First-principles data

We ran HSE06 on intermetallic Ni2AgCu3 [P4/mmm] and found that its computed VBM–CBM gap is 0.00 eV.
Experiment gives Pd4Se (P-421c) a band gap of 0 eV (a metal, no gap). We ran r2SCAN on palladium selenide (Pd4Se) [P-421c] and found that its computed VBM–CBM gap is 0.00 eV.
When the (110) intermetallic Mg4La2PtAg surface [Amm2] (slab thickness = 7.8 Å) is calculated with HSE06, the WF is 3.44 eV.
We ran rev-vdW-DF2 on intermetallic Co4Ni [I4/m] and found that its average DOS within approximately ±0.4 eV of the Fermi level is 1.169 states/eV per atom, its spin polarization around the Fermi energy is -62.22 % and its largest atomic spin magnetic moment is 1.617 μB.
We ran HSE06 on strontium cobalt rhodium phosphide (SrCo3Rh2P2) [Cm] and found that its average DOS within approximately ±0.4 eV of the Fermi level is 0.396 states/eV per atom and its excess enthalpy over a mechanical mixture of Immm SrRh5P2 and Immm SrCo5P2 is -1.877 meV per atom.
When As substituting for Ge (next to 4 Si) in Sn3Ge2Si7 [Cm] (1 in 6) is calculated with vdW-DF3-opt1, the average DOS within approximately ±0.4 eV of the Fermi level is 0.207 states/eV per atom.
When V substituting for Ni in Ni3Si [Pm-3m] (1 in 24) is calculated with r2SCAN, the average DOS within approximately ±0.4 eV of the Fermi level is 0.584 states/eV per atom, the spin polarization around the Fermi energy is -2.51 %, the net spin magnetisation per cell is 3.015 μB and the largest atomic spin magnetic moment is 1.037 μB.
When ZrPt2S2Se4 [Cm] is calculated with rVV10, the lowest ω_opt(Γ) (< 0 if imaginary) is 42.13 cm^-1.
When the Mo(V) defect in cesium vanadium chloride (CsVCl6) [F-43m] (1 of 4 replaced) is calculated with r2SCAN, the net spin magnetisation per cell is 1 μB and the largest atomic spin magnetic moment is 0.647 μB.
When the neutral Ga(Ti) defect (11-fold site) in titanium gallium silicide (Ti5GaSi2) [I4/mcm] (32 atoms per supercell) is calculated with r2SCAN+D3(BJ)-ATM, the average DOS within approximately ±0.4 eV of the Fermi level is 0.944 states/eV per atom.
We ran HSE06 on the (10-10) Ba3Se2Po surface [P-3m1] (slab thickness = 4.1 Å) and found that its computed VBM–CBM gap is 1.83 eV.
When the (11-20) ordered Hf0.25Ti0.75As0.5P0.5 surface [P3m1] (slab thickness = 3.6 Å) is calculated with PET-MAD-S 1.6 (machine-learned potential), the E_surf is 1.39 J/m2.
We ran r2SCAN on the neutral La(In) defect in intermetallic La3Rh2In3 [P31m] (24 atoms per supercell) and found that its average outward displacement of the defect's nearest neighbors is 0.076 angstrom and its maximum host-atom displacement is 0.211 angstrom.
We ran SOGGA on the (0001) surface of Mo2Cr [P-3m1] (10.6 Å film) and found that its E_surf is 3.42 J/m2.
We ran r2SCAN on yttrium germanide (YGe) [Pnma] and found that its cell length a is 7.963 angstrom, its b lattice parameter is 3.944 angstrom and its cell length c is 5.783 angstrom.
We ran HSEsol on the (100) intermetallic SrPtGa3 surface [Cmcm] (slab thickness = 12.6 Å) (remark: doubtful) and found that its average DOS within approximately ±0.2 eV of the Fermi level is 0.313 states/eV per atom.
When ordered AlAs0.75Sb0.25 [Pm] is calculated with HSE06, the cell length a is 6.728 angstrom, the b lattice parameter is 4.089 angstrom, the cell length c is 7.090 angstrom, the ρ is 3.869 g/cc, the ⟨dNN⟩ is 2.482 angstrom and the average bond length from Al to its 4 closest atoms is 2.513 angstrom.
We ran PET-MAD-S 1.6 (machine-learned potential) on intermetallic Ta2NbW5 [I4/mmm] and found that its lowest ω_opt(Γ) (< 0 if imaginary) is 114.0 cm^-1.
We ran r2SCAN on magnesium zirconium oxide (Mg2ZrO4) [C2/m] and found that its V/N is 12.9 Å3/atom.
When a (001) slab of intermetallic Ti5MoMn6 (parent-cubic {110} orientation, thickness of about 12 Å, with replacement of the outermost titanium by hafnium) is calculated with PBEsol, the ⟨dNN⟩ is 2.514 angstrom, the out-of-plane distance between the outermost atoms is 10.94 angstrom and the nearest-neighbour separation between a substitutional atom and the host film is 2.574 angstrom.
We ran r2SCAN on calcium ruthenium cobalt arsenide (CaRuCoAs2) [I-4m2] and found that its average DOS within approximately ±0.2 eV of the Fermi level is 0.402 states/eV per atom.
When a (11-20) slab of potassium lithium lutetium antimonide (KLi2LuSb2) [P-3m1] (slab thickness = 9.2 Å) is calculated with r2SCAN, the E_surf is 0.48 J/m2.
We ran LDA on the neutral Vac(Cu) defect in LaCu2Sb2S2O4 [I4/mmm] (44 atoms per supercell) and found that its average DOS within approximately ±0.4 eV of the Fermi level is 0.377 states/eV per atom.
When the Ti(In) defect in chalcopyrite AgInSe2 [I-42d] (1 of 8 replaced) is calculated with r2SCAN, the cell length a is 6.125 angstrom, the cell length c is 11.86 angstrom, the average distance from the dopant site to its 4 nearest neighbors is 2.480 angstrom and the relative change in volume per atom is -0.912 %.